{"compound": "orthorhombic SiGeO₄", "space_group": "Cmmm", "system": "biaxially strained by -1.5% in the (001) plane", "method": "HSE06@PBE", "calculated smallest direct gap [eV]": 5.278}
{"compound": "Ga3As2Sb", "space_group": "Cm", "method": "PBE0@PBE", "calculated smallest direct gap [eV]": 1.432}
{"compound": "rhombohedral Ta₃LaPb₃O₁₂", "space_group": "R3m", "method": "AM05", "calculated smallest direct gap [eV]": 2.988}
{"compound": "monoclinic SnHf₂O₆", "space_group": "C2", "method": "HSE06@PBE", "calculated smallest direct gap [eV]": 5.363}
{"compound": "trigonal TiSSe", "space_group": "P3m1", "system": "fixed SnSSe cell", "method": "PBE+D3(BJ)", "calculated smallest direct gap [eV]": 0.215}
{"compound": "ZrO2", "space_group": "P42/nmc", "system": "+1.6% uniaxial strain along [100], other dimensions held", "lab value": "ZrO2 (tetragonal, P42/nmc): smallest direct gap = 5.87 eV (film, nanostructure, 5 nm layers in Al2O3 nanolaminate, Al2O3 absorption subtracted, optical transmission and reflection)", "method": "HSE06@PBE", "calculated smallest direct gap [eV]": 6.076}
{"compound": "chalcopyrite CuGaSe2", "space_group": "I-42d", "lab value": "band gap = 1.68 eV (chalcopyrite, 300 K)", "method": "GLLB-SC", "calculated smallest direct gap [eV]": 1.042}
{"compound": "YScInN3", "space_group": "P3m1", "system": "+3% biaxial strain in the (0001) plane", "method": "GW (G0W0@PBE)", "calculated smallest direct gap [eV]": 2.559}
{"compound": "tetragonal Al₂PAs", "space_group": "P4̄m2", "method": "DFT-PBE", "calculated smallest direct gap [eV]": 1.488}
{"compound": "Na3As-type lithium phosphide", "method": "PBE+D3", "calculated smallest direct gap [eV]": 2.118}
{"compound": "orthorhombic MoW₂O₉", "space_group": "Cmmm", "system": "-1.5% axial strain in the [001] direction", "method": "DFT-PBE", "calculated smallest direct gap [eV]": 0.582}
{"compound": "rhombohedral SnSi₆Ge₇", "space_group": "R3", "system": "biaxially strained by +0.8% in the (0001) plane", "method": "SCAN", "calculated smallest direct gap [eV]": 1.371}